Calculated properties

[DFT-r2SCAN] CaLiScIn (space group No. 216), at the lattice parameters of CaMgScIn (remark: without LO-TO splitting): top optical phonon = 273 cm-1
[DFT-PBEsol] Ge3Se4O2 (space group No. 1) (remark: without LO-TO splitting): top optical phonon = 752 cm-1
[DFT-r2SCAN] Cd4SnTe5 (space group No. 160) (remark: without LO-TO splitting): top optical phonon = 154 cm-1
[MACE-MPA-0 (machine-learned potential)] Sc3Pd2Ag (space group No. 123) (remark: without LO-TO splitting): top optical phonon = 192 cm-1
[DFT-r2SCAN] In3AlAs4 (space group No. 160), ε_[11-20] = +2.4%, uniaxial (remark: without LO-TO splitting): top optical phonon = 356 cm-1
[EAM (force field)] Ta3Cu (space group No. 123) (remark: without LO-TO splitting): top optical phonon = 185 cm-1
[DFT-PBEsol] Cu3SbSe4 (space group I-42m) (remark: without LO-TO splitting): top optical phonon = 208 cm-1
[PET-OMAD-S (machine-learned potential)] SrYScTe4 (space group No. 10) (remark: without LO-TO splitting): top optical phonon = 219 cm-1
[SevenNet-l3i5 (machine-learned potential)] K5PS (space group No. 123) (remark: without LO-TO splitting): top optical phonon = 170 cm-1
[DFT-r2SCAN] InAl3Sb4 (space group R3m) (remark: without LO-TO splitting): top optical phonon = 326 cm-1
[DFT-PBEsol] In7As2Sb5 (space group No. 160), ε_[11-20] = +1.5%, uniaxial (remark: without LO-TO splitting): top optical phonon = 203 cm-1
[DFT-PBEsol] NaMg2AlS4 (space group I-42m), +1.2% biaxial strain in the (100) plane (remark: without LO-TO splitting): top optical phonon = 434 cm-1
[AM05] NbNiIrPt (space group Pmmm) (remark: without LO-TO splitting): top optical phonon = 198 cm-1
[DFT-PBEsol] CsRbK4Te2H2 (space group No. 139), ε_[110] = -1.5%, uniaxial (remark: without LO-TO splitting): top optical phonon = 856 cm-1
[CHGNet 0.3.0 (machine-learned potential)] SnSi3Ge4 (space group No. 156), pressurized to 1.5 GPa (remark: without LO-TO splitting): top optical phonon = 322 cm-1
[PET-OMAD-S (machine-learned potential)] La2BiAs (space group No. 166) (remark: without LO-TO splitting): top optical phonon = 124 cm-1